sinoite (Si2ON2), Sb_Si defect by DFT-HSE06 (remark: a charge may not be stable; this method missed its lab check on levels) => emission width at 300 K (electron capture at charge 0) 0.81 eV
the gas-phase abstraction MoO2I2 + H → MoO2I + HI by transition-state theory with Eckart tunneling on PBE0-D3(BJ)//ωB97X-D3(BJ) (remark: not checked against measurements; in ωB97M-V at 300 °C it's limited by collisions, so only an upper bound; part of the path wasn't followed, so the barrier may be higher; a far lower saddle may exist; overstated, as the saddle lies below the reactants) => log10 of the rate constant in cm³ molecule⁻¹ s⁻¹ (100 °C, high-pressure limit) -8.7, log10 of the rate constant in cm³ molecule⁻¹ s⁻¹ (200 °C, high-pressure limit) -8.6, log10 of the rate constant in cm³ molecule⁻¹ s⁻¹ (300 °C, high-pressure limit) -8.6, log10 of the rate constant in cm³ molecule⁻¹ s⁻¹ (400 °C, high-pressure limit) -8.5
layer of atomic H on the Al-terminated RuAl(100) surface, H at a coverage of 9.8 × 10¹⁸ atoms m⁻² by rev-vdW-DF2 (remark: this method missed its lab check on pure metals) => mean adsorption energy per H atom (H taken from gaseous ½ H2, negative if exothermic) -0.16 eV
the aqueous equilibrium [Pt(OH)2(H2O)2] ⇌ [Pt(OH)3(H2O)]⁻ + H⁺ by ωB97M-V/C-PCM//B3LYP-D4 with no outer waters and a literature proton hydration energy (remark: the same calculation in ωB97M-V/SMD missed its lab check) => pKa at 25 °C 9.4
B at the coincidence interface of Cu(111) with Ru(0001), one solute atom per 0.72 nm², matched at 13:12 surface cells, rotated by 16.1°, Ru strained by -2.7% and -2.7% by DFT-r2SCAN (remark: not checked against measurements; an idealized interface, with no sites tried inside the Ru; the conductor would break within itself first) => free-surface segregation energy from an interstitial site in bulk Cu (negative if bound) (solute on the Ru fracture surface) -1.56 eV
non-crystalline In-Zn oxide of metal composition In:Zn = 1:3, interstitial H (charge 0; as H on metal; nearest metals Zn at 1.7 Å, Zn at 1.8 Å, Zn at 2.5 Å, Zn at 2.8 Å and Zn at 2.8 Å) by HSE06 on r2SCAN geometries (remark: not checked against measurements; a learned potential made the glass; the structure isn't a minimum in HSE06; this form is never the stable one in HSE06) => standard deviation of the whole ESR pattern from In, Ga and H hyperfine splittings 15.6 mT, standard deviation of the whole ESR pattern from In, Ga and H hyperfine splittings (without the nucleus that adds most) 3.6 mT, participation ratio of the spin (as a share of a cell of about 150 atoms) 0.054
CCCHO(a) → HCO(a) + C2(a) on the molybdenum (110) surface by r2SCAN+rVV10//rev-vdW-DF2 (remark: the same calculation in rev-vdW-DF2 missed its lab check) => activation barrier from the adsorbed reactant 0.83 eV
Sr3In4Pb (Cmcm), r²SCAN geometry, a < b < c setting by LAK + Boltzmann transport with a constant mean free path (remark: not checked against measurements) => transverse orbital magnetoresistance Δρ/ρ (averaged over three axes, with field times mean free path at 100 T nm) 3.8 %, transverse orbital magnetoresistance Δρ/ρ (averaged over three axes, with field times mean free path at 1000 T nm) 110 %, longitudinal orbital magnetoresistance Δρ/ρ (averaged over three axes, with field times mean free path at 100 T nm) 1.1 %, longitudinal orbital magnetoresistance Δρ/ρ (averaged over three axes, with field times mean free path at 1000 T nm) 12 %
single Mo-for-Al substitution 4.2 Å under the mixed Al–Ni termination of NiAl(110) by rev-vdW-DF2 (remark: this method missed its lab check on pure metals) => substitution energy (Mo taken from solid Mo, Al returned to solid Al) 2.31 eV
2H-MoS2, O_S-V_Mo, 2H polytype, at the measured lattice, charge -2, atom: S with 1 S at 2.04 Å and 2 Mo at 2.40 to 2.42 Å, 1.7 Å from the defect by HSE06 ΔSCF on r2SCAN geometries (remark: such values missed their lab check, which had only other elements) => core-level S 2p binding-energy shift (relative to the perfect crystal) 0.35 eV
Ti(NH3)I3(ads) → TiI3(ads) + NH3(ads) on mixed-terminated (N/Ti) TiN(100) by harmonic transition-state theory on r2SCAN+rVV10//rev-vdW-DF2 (remark: the same calculation in rev-vdW-DF2 missed its lab check on barriers; the saddle has no imaginary mode on a rigid slab; a lower minimum than the products' lies just after the saddle) => log10 of the backward rate constant in s⁻¹ (300 °C, per site at unit coverages) 10.1
initially bare Cu(111), after adding 9.1 Cl per nm², one impact of a neutral 25 eV Ar atom, incident along the normal, on a line that passes 0.30 Å from Cu 0.5 Å below the top and 1.30 Å from Cu 2.5 Å below the top, slab at 0 K, depths below the host's highest atom, negative above it by r2SCAN molecular dynamics (remark: one trajectory, not a mean) => distance from the projectile to its nearest atom (at 40.9 fs) 2.22 Å, distance from the projectile to its nearest atom (at 58.3 fs) 2.64 Å, distance from the projectile to its nearest atom (at 76 fs) 2.78 Å, distance from the projectile to its nearest atom (at 92.5 fs) 3.14 Å, distance from the projectile to its nearest atom (at 108.9 fs) 3.54 Å, distance from the projectile to its nearest atom (at 125.1 fs) 3.91 Å
HexSH adsorbed on hydroxylated monoclinic HfO2(-111), with 2.3 terminal OH and 2.3 bridging OH per nm², intact molecule, surface coverage 0.76 nm^-2 by r2SCAN+rVV10 (remark: not checked against measurements) => adsorption energy (negative if bound) -1.44 eV
gas-phase electron-impact dissociative ionization IrH(CO)4 + e⁻ → H⁺ + Ir(CO)4 + 2e⁻ by r2SCAN-D4//ωB97X-D3(BJ) (remark: not checked against measurements) => thermochemical threshold energy at 0 K 16.63 eV
gas-phase reaction Hf(N(CH3)2)3Cp + SiH(NH2)3 → HfH(N(CH3)2)2Cp + Si(NH2)3(N(CH3)2), second reactant: a molecular model of a hydride on nitride; surface modeled: silicon nitride by ωB97X-D3(BJ) => transition-state entropy at 298 K and 1 bar (relative to the separated reactants, singlet path, step 1 of 2) -218.6 J/(mol K), zero-point contribution to the transition-state enthalpy (relative to the separated reactants, singlet path, step 1 of 2) 9.1 kJ/mol
trigonal Te, Al_i defect by r2SCAN+rVV10 => Bader charge of the Al atom (defect charge +3) 1.94 e, Bader charge of the Al atom (defect charge +1) 1.95 e, Bader charge of the Al atom (defect charge 0) 1.95 e
alpha-Al2O3 (R-3c), Cu_Al defect, charge state -2, off-center Cu, free-carrier scattering neglected, defect concentration 1×10²⁰ cm⁻³, directionally averaged by PBEsol (partly with r2SCAN force constants) + T-matrix and Boltzmann transport (remark: the same calculation in r2SCAN missed its lab check on dopants that give free carriers; the defect's scattering is probably a little low; may not be converged in the phonon mesh) => lattice thermal conductivity at 200 K 41.5 W/(m K), lattice thermal conductivity at 400 K 19.8 W/(m K), lattice thermal conductivity at 600 K 13.6 W/(m K)
the gas-phase dissociative ionization e⁻ + GaBr3(NHMe2) → GaBr3⁺ + HNMe2 + 2 e⁻ by B2GP-PLYP-D3(BJ)//ωB97X-D3(BJ) (remark: not checked against measurements) => thermochemical threshold energy at 0 K 11.96 eV
CH4 adsorbed on Cl-terminated Si(100)-(2×1) with one Cl per dimer atom, intact molecule, surface coverage 0.85 nm^-2 by ωB97M-V//r2SCAN+rVV10 (remark: not checked against measurements) => adsorption energy (negative if bound) -0.12 eV
ZnInGaO4 (R3m), vacancy on O's site, ordered model, (1 Zn + 3 In)-coordinated O site, neutral by DFT-r2SCAN (remark: a lower structure may have been missed; this charge state may not be the stable one) => distance from the vacant site to Zn (the nearest Zn) 1.72 Å, distance from the vacant site to In (the 3 nearest In) 2.15 Å
Nd-substituted polar orthorhombic ZrO2 with Nd on 6.25% of cation sites and 1.56% of the O sites vacant to compensate it, zero stress, single Zr30Nd2O63 SQS, homogeneous polarization switching via Pbcm, O ions crossing the cation planes by r2SCAN+rVV10 (remark: 4f levels left out) => volume per cation site (at the transition state) 33.71 Å³, calculated band gap (at the transition state) 3.74 eV
F-doped β-Ga2O3 (C2/m, 5.56% of O sites substituted, 3.2×10²¹ cm⁻³), neutral dopants periodically arranged on C_s sites adjoining 3 Ga (including 1 tetrahedral), undoped lattice constants from r2SCAN, SOC omitted by DFT-r2SCAN (remark: the same calculation in HSE06 missed its lab check; another form is close in energy, and other methods may prefer it) => Fermi level above the valence band edge 4.645 eV, rise of the absorption edge 1.695 eV, optical effective mass of the electrons 0.598 m_e, unscreened plasma energy 2.70 eV
non-crystalline SiO2 with 4.1 surface OH groups per square nanometer, MoF6 adsorbed on a full inhibitor layer of bis(dimethylamino)dimethylsilane (bound by SiMe2(NMe2)2 + H* → SiC4H12N* + C2H7N; 2.1 per nm²), less one molecule per cell,, in-plane cell area 1.45 nm² by transition-state theory on HSE06-D3(BJ)//r2SCAN+rVV10 (remark: not checked against measurements; its electronic state is in doubt; one patch of a glass that a learned potential made; the reference layer relaxed to a lower form; the slab has a lower form; with estimated vibrations) => log10 of the rate constant of molecular desorption in s⁻¹ (250 °C) 12.9
clean Si(001)-2×1, reaction GeH4(g) → GeH3* + H* (dissociative adsorption; GeH3 goes to the Ge atom and H to the Si atom) at neighbouring atoms of two dimers in one row (bare Si and bare Ge), 2.36 nm² cell by rev-vdW-DF2//r2SCAN+rVV10 (remark: not checked against measurements) => adsorption energy before reaction (negative if bound) -0.40 eV
polar orthorhombic (Pca21) ZrO2 with Y on 6.25% of the cation sites and compensating vacancies on 1.56% of the O sites, clamped to the polar phase's (001) plane at 0% biaxial strain, in its own lowest orientation, one quasi-random Zr30Y2O63 cell by HSE06 on r2SCAN+rVV10 geometries (remark: not checked against measurements) => energy relative to the polar Pca21 film 0.0 meV per formula unit
MoS2 monolayer on a polar single-layer CuInP2S6 substrate, 2×2 on 1×1 cells, the polar layer strained to fit by r2SCAN+rVV10 (remark: not checked against measurements) => biaxial strain of the CuInP2S6 layer 4.2 %, magnitude of the electrostatic potential step across a lone CuInP2S6 layer on this lattice 0.505 V, biaxial strain of the MoS2 layer 0.00 %
free-standing (010) slab of monoclinic (P21/c) Hf0.5Zr0.5O2 with 3 cation layers, alternately stacked hafnium and zirconium planes, uncoated by HSE06 on r2SCAN+rVV10 geometries (remark: this method missed its lab check; it may have no barrier to the lower form; only metastable; the k-mesh can miss a band edge) => ionisation energy (from the bulk band edge, face with the higher vacuum level) 8.59 eV, ionisation energy (from the bulk band edge, face with the lower vacuum level) 8.26 eV
amorphous phase of In-Ga-Zn-O with 2:2:1 cation stoichiometry, Ga atom (bonded to 4 O at 1.80 to 1.92 Å), defect-free quenched configuration #3 by DFT-r2SCAN (remark: such values missed their lab check; a learned potential made the glass) => quadrupole coupling C_Q of ⁷¹Ga 20.4 MHz, field-gradient asymmetry η 0.66
ZrSi2 (Cmcm), N_i defect by DFT-r2SCAN (remark: not checked against measurements) => formation energy relative to that of N's most stable site (extreme Zr-rich limit, where a native defect costs no energy) 0.67 eV, formation energy relative to that of N's most stable site (extreme Si-rich limit, where a native defect costs no energy) 0.90 eV, formation energy relative to that of N's most stable site (chemical potentials midway between their two extremes) 0.00 eV
O at an interstitial site in amorphous In-Ga-Zn oxide (In:Ga:Zn = 3:1:1 at. ratio), at a site where it rests at charge 0 as a peroxide ion, with O bonded to Zn at 1.96 Å, In at 2.22 Å, In at 2.26 Å, and O bonded to Ga at 2.03 Å, Zn at 2.05 Å, In at 2.59 Å by DFT-r2SCAN (remark: a learned potential made the glass; not checked against measurements, and a related check on crystals missed; one site in one model) => transition level above valence band (0/-2) 0.51 eV
monoclinic (P21/c) HfO2 with Ga on 12.5% of the cation sites and Ta on 12.5% of the cation sites, stress-free, one quasi-random Hf24Ga4Ta4O64 cell by HSE06 on r2SCAN+rVV10 geometries (remark: not checked against measurements) => calculated band gap (counting any defect levels) 4.96 eV
CaF2 (Fm-3m), vanadium incorporated on the Ca sublattice by r2SCAN with HSE06 band edges (remark: less sure for a partly filled d or f shell; a charge may not be stable; the host's gap may be too narrow; this method missed its lab check) => transition level above valence band (-1/-2) 9.36 eV, transition level below conduction band (-1/-2) 0.09 eV